Q: What does DFT-r2SCAN give for Sc2Pd2Ga in C2/c?
A: The ε2^inter(3 eV) is 11 and the ε2^inter(5 eV) is 8.9.

Task: estimate the DFT-r2SCAN result for B11 ZrAg.
Answer: ε2^inter(0.5 eV) 5.5, ε2^inter(0.75 eV) 8.6, ε2^inter(1 eV) 21, ε2^inter(1.25 eV) 25, ε2^inter(1.5 eV) 28 and ε2^inter(2 eV) 26

Q: What does DFT-r2SCAN give for SrTiIr2Al in I-4m2?
A: The ε2^inter(3 eV) is 14 and the ε2^inter(5 eV) is 7.1.

Task: estimate the DFT-r2SCAN result for Ca3LaGa2 in Pmc21.
Answer: ε2^inter(3 eV) 8.0 and ε2^inter(5 eV) 3.7

Task: estimate the DFT-r2SCAN result for Hf6Ru7Ga16 in Fm-3m.
Answer: ε2^inter(3 eV) 10 and ε2^inter(5 eV) 12

Task: estimate the DFT-r2SCAN result for Ho3Pd2Ga9 in Immm.
Answer: ε2^inter(0.5 eV) 64, ε2^inter(0.75 eV) 42, ε2^inter(1 eV) 32, ε2^inter(1.25 eV) 33, ε2^inter(1.5 eV) 34 and ε2^inter(2 eV) 34

Q: What does DFT-r2SCAN give for Ti2SiP3 in P-4m2?
A: The ε2^inter(0.5 eV) is 17, the ε2^inter(0.75 eV) is 17, the ε2^inter(1 eV) is 19, the ε2^inter(1.25 eV) is 15, the ε2^inter(1.5 eV) is 14 and the ε2^inter(2 eV) is 21.

Q: What does DFT-r2SCAN give for HfTi2 in Cmcm?
A: The ε2^inter(3 eV) is 16 and the ε2^inter(5 eV) is 7.0.

Task: estimate the DFT-r2SCAN result for HfPdAg in P4/nmm.
Answer: ε2^inter(0.5 eV) 29, ε2^inter(0.75 eV) 9.1, ε2^inter(1 eV) 9.9, ε2^inter(1.25 eV) 14, ε2^inter(1.5 eV) 15 and ε2^inter(2 eV) 14

Task: estimate the DFT-r2SCAN result for Ru4Al3Si in R-3m.
Answer: ε2^inter(0.5 eV) 25, ε2^inter(0.75 eV) 6.8, ε2^inter(1 eV) 3.3, ε2^inter(1.25 eV) 2.1, ε2^inter(1.5 eV) 1.6 and ε2^inter(2 eV) 2.8

Q: What does DFT-r2SCAN give for Na2Pd3Si in R-3m?
A: The ε2^inter(0.5 eV) is 22, the ε2^inter(0.75 eV) is 21, the ε2^inter(1 eV) is 14, the ε2^inter(1.25 eV) is 12, the ε2^inter(1.5 eV) is 14 and the ε2^inter(2 eV) is 14.

Q: What does DFT-r2SCAN give for CuSeS in Pmn21?
A: The ε2^inter(3 eV) is 9.2 and the ε2^inter(5 eV) is 6.2.

Q: What does DFT-r2SCAN give for La3Pt4Si2 in C2/m?
A: The ε2^inter(0.5 eV) is 76, the ε2^inter(0.75 eV) is 55, the ε2^inter(1 eV) is 39, the ε2^inter(1.25 eV) is 27, the ε2^inter(1.5 eV) is 24 and the ε2^inter(2 eV) is 12.

Task: estimate the DFT-r2SCAN result for SrAuIn4 in Pmma.
Answer: ε2^inter(0.5 eV) 102, ε2^inter(0.75 eV) 75, ε2^inter(1 eV) 51, ε2^inter(1.25 eV) 38, ε2^inter(1.5 eV) 33 and ε2^inter(2 eV) 26

Task: estimate the DFT-r2SCAN result for MgRh2Ge2 in P21/m.
Answer: ε2^inter(0.5 eV) 22, ε2^inter(0.75 eV) 24, ε2^inter(1 eV) 24, ε2^inter(1.25 eV) 19, ε2^inter(1.5 eV) 16 and ε2^inter(2 eV) 14

Task: estimate the DFT-r2SCAN result for Ca2Co2Rh3B4 in Fmmm.
Answer: ε2^inter(0.5 eV) 32, ε2^inter(0.75 eV) 28, ε2^inter(1 eV) 27, ε2^inter(1.25 eV) 27, ε2^inter(1.5 eV) 25 and ε2^inter(2 eV) 17

Q: What does DFT-r2SCAN give for PdInGa3 in P21/m?
A: The ε2^inter(3 eV) is 12 and the ε2^inter(5 eV) is 5.1.

Task: estimate the DFT-r2SCAN result for In5Ge in Cmmm.
Answer: ε2^inter(3 eV) 6.4 and ε2^inter(5 eV) 1.4

Task: estimate the DFT-r2SCAN result for Ca2Ni4SnGe3 in P-4m2.
Answer: ε2^inter(0.5 eV) 53, ε2^inter(0.75 eV) 62, ε2^inter(1 eV) 36, ε2^inter(1.25 eV) 23, ε2^inter(1.5 eV) 19 and ε2^inter(2 eV) 10

Task: estimate the DFT-r2SCAN result for HfZr2NiRh2In3 in Amm2.
Answer: ε2^inter(3 eV) 17 and ε2^inter(5 eV) 10

Q: What does DFT-r2SCAN give for ZnRh3O6 in Cmmm?
A: The ε2^inter(3 eV) is 8.4 and the ε2^inter(5 eV) is 6.5.

Q: What does DFT-r2SCAN give for HfCuAl in P-6m2?
A: The ε2^inter(0.5 eV) is 3.5, the ε2^inter(0.75 eV) is 11, the ε2^inter(1 eV) is 46, the ε2^inter(1.25 eV) is 28, the ε2^inter(1.5 eV) is 20 and the ε2^inter(2 eV) is 14.

Task: estimate the DFT-r2SCAN result for SrCu2GeP in I4mm.
Answer: ε2^inter(3 eV) 13 and ε2^inter(5 eV) 8.2

Task: estimate the r2SCAN+rVV10 result for La5AuTe4 in I4/m.
Answer: ε2^inter(3 eV) 4.7 and ε2^inter(5 eV) 8.2

Task: estimate the DFT-r2SCAN result for Ba3Zr2O6 in I4/mmm.
Answer: ε2^inter(3 eV) 1.0 and ε2^inter(5 eV) 2.6

Task: estimate the DFT-r2SCAN result for NiPd2B in Pmma.
Answer: ε2^inter(0.5 eV) 83, ε2^inter(0.75 eV) 66, ε2^inter(1 eV) 48, ε2^inter(1.25 eV) 38, ε2^inter(1.5 eV) 28 and ε2^inter(2 eV) 20

Task: estimate the DFT-r2SCAN result for Pt2RhGa in P4/mmm.
Answer: ε2^inter(3 eV) 17 and ε2^inter(5 eV) 6.7

Task: estimate the DFT-r2SCAN result for Ba2Pt6AlGe in C2/m.
Answer: ε2^inter(0.5 eV) 48, ε2^inter(0.75 eV) 28, ε2^inter(1 eV) 21, ε2^inter(1.25 eV) 20, ε2^inter(1.5 eV) 20 and ε2^inter(2 eV) 20

Task: estimate the r2SCAN+U+rVV10 result for TlCrBr3 in Pm-3m.
Answer: ε2^inter(0.5 eV) 4.0, ε2^inter(0.75 eV) 8.3, ε2^inter(1 eV) 3.8, ε2^inter(1.25 eV) 0.94, ε2^inter(1.5 eV) 0.34 and ε2^inter(2 eV) 0.14

Q: What does DFT-r2SCAN give for Ti2V3Ru in R-3m?
A: The ε2^inter(3 eV) is 20 and the ε2^inter(5 eV) is 9.9.

Q: What does DFT-r2SCAN give for Tb5Mg24 in I-43m?
A: The ε2^inter(3 eV) is 8.6 and the ε2^inter(5 eV) is 2.6.

Q: What does DFT-r2SCAN give for SrAlSn3 in I4mm?
A: The ε2^inter(0.5 eV) is 36, the ε2^inter(0.75 eV) is 15, the ε2^inter(1 eV) is 8.5, the ε2^inter(1.25 eV) is 9.9, the ε2^inter(1.5 eV) is 14 and the ε2^inter(2 eV) is 24.